Task: estimate the DFT (r2SCAN) result for YPt4Ag (F-43m) (lattice fixed to that of CaPt4Ag).
Answer: density of states within about 0.2 eV of the Fermi level 0.677 states/eV per atom

Task: estimate the DFT (r2SCAN) result for V5W2 (R-3m).
Answer: density of states within about 0.2 eV of the Fermi level 1.177 states/eV per atom, shear modulus (Hill average) 54.04 GPa, Young's modulus (Hill average) 150.1 GPa, elastic constant C11 301.4 GPa, elastic constant C12 179.6 GPa and elastic constant C13 190.0 GPa

Q: What does HISS give for PdCo2Sn4 (C2/m) (+1.6% biaxial strain in the (100) plane, other dimensions held)?
A: The density of states within about 0.2 eV of the Fermi level is 0.345 states/eV per atom, the energy relative to the unstrained cell is 8.238 meV/atom and the mean in-plane stress, positive in tension is 4.472 GPa.

Q: What does TASK give for Al2Bi2Se5 (P-3m1)?
A: The density of states within about 0.2 eV of the Fermi level is 0.275 states/eV per atom.

Task: estimate the OFR2 result for Ag7In (Fmmm) (lattice fixed to that of Ag7Al).
Answer: density of states within about 0.2 eV of the Fermi level 0.273 states/eV per atom

Task: estimate the MS-PBEl result for Pt4Ni3Ga (I4/mmm).
Answer: density of states within about 0.2 eV of the Fermi level 0.732 states/eV per atom, spin polarisation near the Fermi level -49.38 % and largest spin moment on one atom 0.936 μB

Q: What does DFT (r2SCAN) give for TaNb6 (I4/mmm) ((001) biaxial strain, ε∥ = +2.4%, ε⊥ = 0)?
A: The density of states within about 0.2 eV of the Fermi level is 1.555 states/eV per atom, the energy relative to the unstrained cell is 23.72 meV/atom and the mean in-plane stress, positive in tension is 8.480 GPa.

Task: estimate the SOGGA result for MnGaGe (P4/nmm) (biaxial ε∥ = -1%, (001) plane).
Answer: density of states within about 0.2 eV of the Fermi level 0.611 states/eV per atom, spin polarisation near the Fermi level -49.38 % and largest spin moment on one atom 1.786 μB
Experimentally, unstrained MnGaGe (Cu2Sb type, P4/nmm) has an ordered moment of 1.66 μB (for Mn, M(I) site).

Q: What does revTPSS give for SrVSb2 (R-3m) (on the lattice of SrZrSb2)?
A: The density of states within about 0.2 eV of the Fermi level is 1.069 states/eV per atom, the mean Fermi velocity is 2.283 10⁵ m/s, the spin polarisation near the Fermi level is 67.94 % and the largest spin moment on one atom is 1.836 μB.

Q: What does DFT-PBEsol give for Ca2Ni2O5 (P4/mmm)?
A: The density of states within about 0.2 eV of the Fermi level is 0.651 states/eV per atom, the shear modulus (Hill average) is 45.05 GPa, the Young's modulus (Hill average) is 123.0 GPa, the elastic constant C11 is 254.1 GPa, the elastic constant C12 is 197.6 GPa and the elastic constant C13 is 83.46 GPa.

Task: estimate the DFT (r2SCAN) result for L12 PdCu3 (Pm-3m) (+0.75% uniaxial strain along [110]) (remark: doubtful: the k-mesh, or the interpolation on it, may be too coarse).
Answer: density of states within about 0.2 eV of the Fermi level 0.361 states/eV per atom and mean Fermi velocity 7.287 10⁵ m/s

Q: What does DFT (r2SCAN) give for Mg3YTe4 (Cmmm) (biaxial ε∥ = +1%, (001) plane)?
A: The density of states within about 0.2 eV of the Fermi level is 0.364 states/eV per atom, the energy relative to the unstrained cell is 1.546 meV/atom and the mean in-plane stress, positive in tension is 0.917 GPa.

Q: What does SCAN give for SnMoSe4 (Cm)?
A: The density of states within about 0.2 eV of the Fermi level is 0.423 states/eV per atom.

Task: estimate the DFT (r2SCAN) result for TiW2Ge2 (P4/mbm) (lattice fixed to that of TiTa2Ge2).
Answer: density of states within about 0.2 eV of the Fermi level 0.662 states/eV per atom

Task: estimate the rSCAN result for RbCuScF6 (P312) (remark: doubtful: the average over energy may be far from the value at the Fermi level itself, and can even change the other way).
Answer: density of states within about 0.2 eV of the Fermi level 0.618 states/eV per atom

Task: estimate the LAK result for TiCoNi2 (P4/mmm) (+2% biaxial strain in the (001) plane) (remark: doubtful).
Answer: density of states within about 0.2 eV of the Fermi level 0.490 states/eV per atom, mean Fermi velocity 1.886 10⁵ m/s, spin polarisation near the Fermi level -76.11 %, largest spin moment on one atom 1.452 μB, energy relative to the unstrained cell 8.667 meV/atom and mean in-plane stress, positive in tension 4.774 GPa

Task: estimate the DFT (r2SCAN) result for Zr5Cu2Al (I4/mmm).
Answer: density of states within about 0.2 eV of the Fermi level 0.764 states/eV per atom

Task: estimate the DFT-PBEsol result for LiCoN (Pmn21) ((010) biaxial strain, ε∥ = +4.5%, ε⊥ = 0).
Answer: density of states within about 0.2 eV of the Fermi level 0.591 states/eV per atom, energy relative to the unstrained cell 28.01 meV/atom and mean in-plane stress, positive in tension 9.693 GPa

Q: What does optB88-vdW give for Ga4SbBi3 (R3m)?
A: The density of states within about 0.2 eV of the Fermi level is 0.074 states/eV per atom.

Q: What does hybrid DFT (HSE06) give for UCo4Sn (F-43m) (+1.5% uniaxial strain along [111])?
A: The density of states within about 0.2 eV of the Fermi level is 0.535 states/eV per atom, the energy relative to the unstrained cell is 2.110 meV/atom and the uniaxial stress, positive in tension is 3.317 GPa.

Task: estimate the DFT (LDA) result for Nb6CoRh (Pm-3).
Answer: density of states within about 0.2 eV of the Fermi level 0.859 states/eV per atom

Task: estimate the optB88-vdW result for WSnSe4 (Cm).
Answer: density of states within about 0.2 eV of the Fermi level 0.398 states/eV per atom

Q: What does optB88-vdW give for YAu (Cmcm)?
A: The density of states within about 0.2 eV of the Fermi level is 0.700 states/eV per atom and the mean Fermi velocity is 3.819 10⁵ m/s.

Task: estimate the SOGGA result for Nb3Ni4 (I4/mmm) (biaxial ε∥ = +0.75%, (110) plane).
Answer: density of states within about 0.2 eV of the Fermi level 0.693 states/eV per atom